Simulation summary

## gaseous Cu(nacnac)(CO), name: carbonyl(N,N'-dimethyl-2,4-pentanediiminato)copper
G0W0@ωB97X-D3(BJ)//ωB97X-D3(BJ) results
remark: not checked against measurements
IE of occupied level 31, numbered from the top with degenerate levels merged: 35.4 eV